| crystal | case | method | remark | lowest helium ion kinetic energy that can impart the threshold recoil [eV] | lowest neon ion kinetic energy that can impart the threshold recoil [eV] | lowest argon ion kinetic energy that can impart the threshold recoil [eV] | lowest krypton ion kinetic energy that can impart the threshold recoil [eV] | lowest xenon ion kinetic energy that can impart the threshold recoil [eV] | incident e⁻ energy at the onset of ejection by direct momentum transfer [keV] |
|---|---|---|---|---|---|---|---|---|---|
| initially clean Cu(110) with 8.4 Cl atoms added per nm² | recoil ejection of Cu from the surface, kick along the outward normal to the Cu atom, which has 7 Cu-Cu and 2 Cu-Cl bonds to the surface and lies 1.82 Å below the highest atom, 0.72 nm² cell at 0 K | r2SCAN molecular dynamics | this method missed its lab check on differences between elements' cohesive energies; it passes close to another atom; from the kinematics of one elastic head-on hit from behind, so not a sputtering threshold | 26.8 | 8.18 | 6.31 | 6.10 | 6.81 | 151 |